Calculated properties

CH$_{3}$CH$_{2}$CHC* → CH$_{3}$CHCHC* + H* on Co/Si-terminated CoSi(100) / harmonic transition-state theory on optB88-vdW//rev-vdW-DF2 (remark: the same calculation in rev-vdW-DF2 missed its lab check on barriers) / base-10 logarithm of the forward reaction rate constant in s⁻¹ at 200 °C 7.1 / base-10 logarithm of the forward reaction rate constant in s⁻¹ at 300 °C 8.1 / base-10 logarithm of the forward reaction rate constant in s⁻¹ at 400 °C 8.7 / log10(k$_{rev}$/s⁻¹) at 300 °C, per site at unit coverages 8.7
step Ti(C2H5)I3* + H* → TiI3* + C2H6* on the Al-terminated γ-TiAl(110) surface / optB88-vdW//rev-vdW-DF2 (remark: this method puts whole depositions too far uphill) / reaction energy with each species adsorbed separately -0.04 eV
F⁻-induced Ge–H bond scission in the SiGe model cluster Ge(GeH$_{3}$)$_{2}$(SiH$_{3}$)–H in water, adduct-free direct pathway, 1 M etchant, 3 added explicit waters / PBE0-D3(BJ)/SMD//B3LYP-D4 (remark: this method missed its lab check; ωB97M-V's barriers for Ge and SiGe are far above those from measured etch rates) / Gibbs energy of activation at 25 °C taken as the largest increase from the reactants or any preceding minimum 168.0 kJ mol⁻¹ / log10 of the Eyring rate constant per bond (s⁻¹) at 25 °C and 1 M etchant -16.6
bare Ru(0001), C atom (in C2H6N; bonded to 3 H and N; one of 2 alike) of reacted W(NtBu)2(NMe2)2 (split into C10H24N3W (on Ru) and C2H6N (on Ru)), coverage 0.63 per nm² / r2SCAN+rVV10 (remark: other products may be lower) / shortest C–H bond 1.09 Å / C-H bond length (max) 1.14 Å / d(C–N) 1.43 Å / z − z(top heavy atom of the adsorbate-free surface) 2.6 Å
gas-phase reaction SiCl3(CH2CH2CH3) + cyclo[OSiH2OSiH2] → SiCl2(CH2CH2CH3)(OSiH2OSiH2Cl), second reactant: a molecular model of a siloxane ring of two Si; surface modeled: silica / PBE0-D3(BJ)//ωB97X-D3(BJ) (remark: not checked against measurements) / enthalpy of reaction at 298 K -156.6 kJ mol⁻¹
tetragonal Al$_{4}$Ca (space group I4/mmm), C in an interstitial position / RPBE (remark: not checked against measurements; may depend on the cell's size) / formation energy above that of the most favorable C site, at the Al-rich extreme where the formation energy of a native defect falls to zero 0.00 eV / formation energy above that of the most favorable C site, at the Ca-rich extreme where the formation energy of a native defect falls to zero 0.31 eV / ΔE$_{f}$ relative to the most stable C site (midpoint chemical potentials) 0.00 eV
polar Pca2₁ phase of ZrO$_{2}$ with 12.5 cat.% In and compensating vacancies on 3.12% of O sites, all stresses relaxed to zero, one SQS model Zr$_{28}$In$_{4}$O$_{62}$, homogeneous (not domain-wall) switching with polar and spacer layers swapped / r2SCAN+rVV10 / mean anion–cation relative displacement 0.488 Å / path-averaged dynamical charge of the anion -1.96 e
gas-phase reaction SbHMe2 → SbMe2 + H / a collision-limit estimate on ωB97M-V//PBE0-D3(BJ) (remark: not checked against measurements) / log10 k$_{∞}$ (s⁻¹), upper bound, 200 °C -14.0 / log10 k$_{∞}$ (s⁻¹), upper bound, 300 °C -8.7 / log10 k$_{∞}$ (s⁻¹), upper bound, 400 °C -5.0
PF$_{3}$(ads) on CoSi$_{2}$(110), mixed Co–Si termination, periodic surface cell of 1.21 square nanometres / rev-vdW-DF2 (remark: not checked against measurements) / average E$_{ads}$ at 0.8 adsorbates/nm², negative for exothermic adsorption -1.46 eV / average E$_{ads}$ at 1.6 adsorbates/nm², negative for exothermic adsorption -1.48 eV / average E$_{ads}$ at 2.5 adsorbates/nm², negative for exothermic adsorption -1.48 eV / average E$_{ads}$ at 3.3 adsorbates/nm², negative for exothermic adsorption -1.49 eV / average E$_{ads}$ at 4.1 adsorbates/nm², negative for exothermic adsorption -1.39 eV / average E$_{ads}$ at 4.9 adsorbates/nm², negative for exothermic adsorption -1.31 eV
wurtzite zinc oxide (space group P6$_{3}$mc), Co substitutional on Zn, charge 0, spin 3/2, about C3v symmetry, nucleus: Co with 4 O at 1.97 to 1.99 Å, part of the defect and with the most spin / HSE (remark: not checked against measurements) / ⁵⁹Co nuclear quadrupole coupling constant -4.49 MHz / asymmetry parameter of the electric-field-gradient (EFG) tensor 0.00
Nb-doped β-Ga$_{2}$O$_{3}$ (C2/m, 8.33% of Ga sites substituted, 3.2×10²¹ cm⁻³), uncharged dopants in a regular array, each next to 6 oxygen atoms, r2SCAN lattice as before doping, mirror-only site symmetry, SOC ignored / TASK on r2SCAN geometries (remark: not checked against measurements; one dopant per cell can't show mixed charge states; dopant states pin the Fermi level, so the carrier count is an estimate) / free electrons per dopant 0.03
a-Al$_{2}$O$_{3}$ with 7.2 F/nm², HfCl4 adsorbed, 1.11 nm² periodic slab model / r2SCAN+rVV10 (remark: includes a rearrangement of the surface; one patch of a glass that a learned potential made; the slab has a lower form) / nearest-neighbor distance from the molecule's Hf to surface F 2.21 Å / nearest-neighbor distance from the molecule's Hf to surface O 2.29 Å / nearest-neighbor distance from the molecule's Cl to surface Al 2.80 Å / maximum Hf-Cl bond elongation upon adsorption 7 % / net Bader charge on the adsorbed molecule -0.04 e